Compound & Symmetry & Method & Bulk elastic modulus [GPa] \\
\hline
Hf12ZrN7 & R-3 & r²SCAN & 187 \\